{"compound": "a Ga dangling bond (backed by three N) near the interface of SiO2 on the polar faces of GaN", "system": "0.7 Å into the GaN from interface 1, the Ga face, (0001), of GaN against SiO2, total charge 0, reaction: Ga-H + HF → Ga-F + H2", "method": "r2SCAN+rVV10", "remark": "one path at one site in one model; the H2 is bound to the site; an end point may not be fully relaxed; more than one step, with one saddle converged; not checked against measurements", "transition-state energy relative to the isolated neutral passivated site and gas-phase HF [eV]": -0.09}
{"compound": "SiO2 on Si(001) (model 2)", "system": "Si dangling bond (backed by three Si, a centre of the Pb family) near the interface, 1.2 Å into the Si from interface 2, total charge 0, reaction: Si-H + HF → Si-F + H2", "method": "HSE06", "remark": "one path at one site in one model; more than one step, with one saddle converged; not checked against measurements", "transition-state energy relative to the isolated neutral passivated site and gas-phase HF [eV]": 1.78}
{"compound": "•Ga≡N3 defect near the interface of Si₃N₄ on polar-face GaN", "system": "0.6 Å into the GaN from interface 1, the Ga face, (0001), of GaN against Si3N4, total charge 0, reaction: among the atoms of Ga-H + HF, a step that breaks Ga-H, Ga-F, Si-F and N-H and forms Ga-F and H-H", "method": "RPBE", "remark": "one path at one site in one model; a more direct path may be much lower; not checked against measurements", "transition-state energy relative to the isolated neutral passivated site and gas-phase HF [eV]": 1.52}
{"compound": "trivalent Si center back-bonded to two N atoms and one O atom near the Si(001)/Si₄O₅N₂ interface", "system": "4.1 Å into the amorphous Si4O5N2 from interface 1, total charge 0, reaction: Si-H + HF → Si-F + H2", "method": "HSE06", "remark": "one path at one site in one model; an end point may not be fully relaxed; more than one step, with one saddle converged; not checked against measurements", "transition-state energy relative to the isolated neutral passivated site and gas-phase HF [eV]": 0.96}
{"compound": "a C dangling bond (backed by three Si) near the interface of SiO2 on the polar faces of 4H-SiC", "system": "0.8 Å into the 4H-SiC from interface 2, the C face, (000-1), of 4H-SiC against SiO2, total charge 0, reaction: C-H + HF → C-F + H2", "method": "HSE06", "remark": "one path at one site in one model; more than one step, with one saddle converged; not checked against measurements", "transition-state energy relative to the isolated neutral passivated site and gas-phase HF [eV]": 5.47}
{"compound": "an As dangling bond (backed by one As, one Ga and one In) near the interface of Al2O3 on As-terminated In0.5Ga0.5As(001)", "system": "1.3 Å into the In0.5Ga0.5As from interface 1, the upper As-terminated (001) face of In0.5Ga0.5As against Al2O3, total charge 0, reaction: As-H + HF → As-F + H2", "method": "HISS", "remark": "one path at one site in one model; an end point may not be fully relaxed; more than one step, with one saddle converged; not checked against measurements", "transition-state energy relative to the isolated neutral passivated site and gas-phase HF [eV]": 1.65}